MgCd3Te4 (space group P-43m), interstitial Li / r²SCAN+rVV10 / binding energy of a single interstitial Li atom: -0.16 eV / voltage for inserting one lithium atom: -0.16 V / volume change on inserting one Li atom: 21.4 Å3 / difference in total cell magnetic moment (with minus without one interstitial Li atom): 0.00 Bohr magnetons